First-principles data

- Al(CH<sub>2</sub>CHCH<sub>2</sub>)(N(CH<sub>3</sub>)<sub>2</sub>)2 adsorbed on the mixed Al/Ir termination of IrAl(110): rev-vdW-DF2 shortest bond from adsorbate Al to surface Ir 2.43 Å, shortest bond from adsorbate Al to surface Al 2.90 Å, shortest bond from adsorbate C to surface Ir 2.30 Å, shortest bond from adsorbate N to surface Al 2.07 Å, longest C-C bond length within the adsorbate 1.44 Å, Al-C bond length within the adsorbate 2.08 Å